| compound | space group | case | theory | ground-state Bader charge of Al [e] | shift in the QTAIM atomic charge of Al from its value in the defect-free crystal [e] |
|---|---|---|---|---|---|
| α-Al2O3 | R-3c | Sb on Al's site, charge +2, atom: Al with 6 O at 1.80 to 2.10 Å, 2.8 Å from the defect | r2SCAN | 2.50 | -0.01 |